Calculated properties

formula, symmetry, system, functional, remark, result
Hf2ZrRh, "P4/mmm, No. 123", -1.6% uniaxial strain parallel to [110], HSE06, -, "DOS within ~0.2 eV of EF 0.691 states/eV per atom; mean Fermi velocity ⟨vF⟩ 4.187 10⁵ m/s; elastic strain energy 2.578 meV/atom; σ (uniaxial, tension positive) -2.484 GPa"
MgY2F8, "C2/m, No. 12", "ε = +3% along [010], all other strain components zero", PBEsol, -, computed Eg^dir 7.229 eV
Mg2Ni3As, "R-3m, No. 166", -, HSE06, -, volume 13.5 Å3/atom
Hf6N2O, "P-31m, No. 162", at 5 gigapascals, r²SCAN, -, lowest zone-centre optic mode frequency (negative when imaginary) 103.7 cm⁻¹
CuBC4N4, "P-43m, No. 215", -, DD-r2SCANH, -, computed Eg^dir 6.502 eV
CuAu-ordered Ga0.5Al0.5N, "P-4m2, No. 115", +2.25% [100]/[001] shear strain, HSE06, -, computed Eg^dir 4.144 eV
BaSrCa3Te5, Cm, -, PBEsol, without LO-TO splitting, highest optical phonon frequency at Γ 187 cm⁻¹
Cs2Mg2SbBi, "P4mm, No. 99", -, PET-OMat-S (machine-learned potential), -, C44 8.91 GPa; Poisson's ratio (Hill) 0.214; polycrystalline P-wave velocity 2.542 km/s; transverse acoustic velocity vT in polycrystalline form 1.534 km/s; Debye temperature (elastic) 149.2 K
Cs2MoO2S2, "C2/c, No. 15", -2.4% equibiaxial strain in (001), r2SCAN+D3(BJ), -, volume 27.1 Å3/atom
MoTi3C4, "I4/mmm, No. 139", -, PET-MAD-S 1.6 (machine-learned potential), without LO-TO splitting, highest optical phonon frequency at Γ 614 cm⁻¹
PtNi, "R-3m, No. 166", -1% equibiaxial strain in (11-20), PBEsol+DMFT, -, largest lasting magnetic moment of any d shell in the paramagnetic regime 0.503 μB; largest unscreened (instantaneous) d-shell local moment 1.053 μB; quasiparticle mass enhancement 2.288
Pd2In3, P-3m1, -1.6% biaxial strain in the (0001) plane, r²SCAN, -, density 9.445 g cm⁻³; mean nearest-neighbour (NN) spacing 2.744 Å; longest In bond length in the first coordination shell 3.274 Å
NbLiCu4, "F-43m, No. 216", in the unit cell of NbPdCu4, PBEsol, -, electron-phonon coupling strength λ 0.380; electron mean free path at 300 K 3.507 nm
Si2Ge3C, "Imm2, No. 44", at 5 gigapascals, r²SCAN, -, longest C bond length in the first coordination shell 2.095 Å; relative volume change -4.327 %
Li4SO3H4, "Pm, No. 6", -, LDA, -, hole conductivity effective mass (directional harmonic mean) 1.129 mₑ
Al4TiSnO10, "Amm2, No. 38", -, PBEsol, -, lowest zone-centre optic mode frequency (negative when imaginary) 141.8 cm⁻¹; average high-frequency dielectric constant 3.833; directionally averaged long-wavelength refractive index 1.958
Ba2Cu3AgO4, C2/m, -1% uniaxial strain along [010], PBEsol, -, volume 16.4 Å3/atom
TiAg, "Pmma, No. 51", -, LAK, -, net magnetic moment μ 0.67 Bohr magnetons per atom
BaMnWO6, P312, -1% uniaxial strain along [11-20], PBEsol, -, lowest zone-centre optic mode frequency (negative when imaginary) 64.81 cm⁻¹
Sr3CdIn2, "P4/mmm, No. 123", -, LDA, doubtful: it includes the strain energy of another functional's geometry, ΔEf -0.41 eV atom⁻¹
Ca2Mg3Pd2, "C2/m, No. 12", "+2% equibiaxial strain in (001), other strain components zero", PET-OMat-S (machine-learned potential), -, elastic strain energy 5.377 meV/atom; mean in-plane stress σ∥ (positive = tensile) 1.766 GPa
SrMg2Ti2O7, Imm2, -, LDA, doubtful: it includes the strain energy of another functional's geometry, ΔEf -3.38 eV atom⁻¹
Cs2PbBrI3, "Immm, No. 71", +1.6% equibiaxial strain in (001), r²SCAN, -, longest Br bond length in the first coordination shell 3.014 Å; out-of-plane strain normal to (001) -0.695 %
NaAg4Br5, "I4/mmm, No. 139", -0.8% equibiaxial strain in (001), HSE06, without LO-TO splitting, highest optical phonon frequency at Γ 164 cm⁻¹
Y2Ni3P4, "P-4m2, No. 115", -, PET-OMat-S (machine-learned potential), -, volume 15.2 Å3/atom
ordered Si0.5Ge0.5, "P4_322, No. 95", +2.4% uniaxial strain parallel to [001], r²SCAN, -, "elastic strain energy 4.513 meV/atom; σ (uniaxial, tension positive) 2.961 GPa"
LiScSSe, P3m1, -, PBEsol, -, volume 20.5 Å3/atom
Ca2PdZn3, "R-3m, No. 166", -, PBEsol, -, compression modulus 68 GPa
Ca2PdSi, "Amm2, No. 38", -, PBEsol, -, DOS within ~0.2 eV of EF 0.617 states/eV per atom; mean Fermi velocity ⟨vF⟩ 4.058 10⁵ m/s; shear modulus (VRH average) 17.96 GPa; VRH-averaged elastic modulus E 47.94 GPa; orientationally averaged unscreened plasma frequency 3.902 eV; direction-averaged resistivity scaling figure of merit (ρ0λ) 17.08 10⁻¹⁶ Ω m²
CrCo3Ni, Cm, -, PBEsol, doubtful, volume 10.4 Å3/atom
Sc2As, "P4/nmm, No. 129", -, r²SCAN, -, lattice parameter a 3.988 Å; unit-cell parameter c 7.473 Å; density 4.607 g cm⁻³; mean nearest-neighbour (NN) spacing 2.777 Å
AuSn, "P-6m2, No. 187", -, LDA, -, DOS within ~0.2 eV of EF 0.441 states/eV per atom; mean Fermi velocity ⟨vF⟩ 10.32 10⁵ m/s